RhSbO4 (#65)
functional: DFT (r2SCAN)
atomic volume: 11.1 Å^3/atom

tribarium tungstate (Ba3WO6) (#14)
functional: DFT (r2SCAN)
atomic volume: 17.0 Å^3/atom